Simulation summary

Formula & Symmetry & System & Theory & Remark & Energy of substitution [eV] \\
\hline
InGaAlN3 & P63mc & Pb substituting for In, 1 in 8 & r2SCAN & - & 2.7 \\
tetragonal Y₁₂In₃Al & P4/mmm & point defect Sn_In (site 2 of 2), 1 in 6 & HSE06 & doubtful: it includes the strain energy of another functional's geometry & -0.5 \\
monoclinic CaY₃Ni₈ & Cm & point defect Fe_Ni (site 3 of 4), 1 in 24 & SevenNet-0 (machine-learned potential) & - & 0.6 \\
rhombohedral CaScBi₂ & R3̄m & point defect Sb_Bi, 1 in 14 & TM & doubtful: it includes the strain energy of another functional's geometry & -0.4 \\
tetragonal Ba₄Mg₃Ag & P4/mmm & point defect Pb_Mg (14-fold site), 1 in 12 & PET-MAD-S 1.6 (machine-learned potential) & - & -1.7 \\
1T-VS₂ & - & point defect Ta_V, 1 in 9 & rVV10 & - & -0.6 \\
anatase (TiO₂) & - & point defect P_Ti, 1 in 10 & r2SCAN & - & 5.3 \\
LaPtNiAl & R3m & Fe substituting for Al, 1 in 8 & SevenNet-0 (machine-learned potential) & - & 1.8 \\
cubic HfFeCo₄ & F4̄3m & point defect Al_Co, 1 in 16 & MACE-MPA-0 (machine-learned potential) & - & -0.6 \\
rhombohedral MgCd₅S₂Se₄ & R3 & point defect P_Se (next to 3 Cd and 1 Mg), 1 in 8 & LDA & doubtful: it includes the strain energy of another functional's geometry & 2.4 \\
orthorhombic Ca₂MgAu₃Al₄ & C222 & point defect Sn_Al (site 3 of 3), 1 in 12 & SevenNet-0 (machine-learned potential) & - & -0.2 \\
trigonal WMoPtAl₉ & P312 & point defect Sn_Al (site 4 of 4), 1 in 27 & r2SCAN & - & 1.3 \\
Ca2SnO4 & Pbam & Mg substituting for Ca, 1 in 8 & r²SCAN+rVV10+SOC & doubtful: it includes the strain energy of another functional's geometry & 1.4 \\
orthorhombic Sr₂MnPt₇P₃ & F222 & point defect B_P (4-fold site), 1 in 6 & MACE-MPA-0 (machine-learned potential) & - & 1.9 \\
BaSe3 & P21212 & P substituting for Se (site 2 of 3), 1 in 24 & MS-PBEl & doubtful: it includes the strain energy of another functional's geometry & 1.6 \\
Rh & - & point defect Zr_Rh, 1 in 27 & SOGGA11 & - & -2.4 \\
rhombohedral Sc₂In₂AlN₅ & R3̄m & point defect Hf_Sc, 1 in 8 & PBEsol & - & 0.7 \\
monoclinic Ge₄SeTe₃ & Cm & point defect Br_Se, 1 in 4 & HSE06 & doubtful: it includes the strain energy of another functional's geometry & 0.8 \\
orthorhombic RuRh₅Al₆ & Immm & point defect Sn_Al (next to 6 Rh and 2 Ru), 1 in 12 & rev-vdW-DF2 & doubtful: it includes the strain energy of another functional's geometry & 2.9 \\
cubic ZrAu₂Ga & Fm3̄m & point defect Cd_Au, 1 in 16 & PBEsol & - & 0.9 \\
τ-Co₂₃B₆ & - & point defect Sb_Co (next to 3 B), 1 in 23 & PET-OMat-S (machine-learned potential) & - & 2.4 \\
tetragonal Ti₅Se₄ & I4/m & point defect In_Ti (12-fold site), 1 in 15 & r2SCAN & - & 2.0 \\
MgO2 & Pa-3 & Ru substituting for Mg, 1 in 8 & BEEF-vdW & - & 4.4 \\
B2 CoFe & Pm3̄m & point defect Pb_Fe, 1 in 16 & BLYP & doubtful: it includes the strain energy of another functional's geometry & 2.4 \\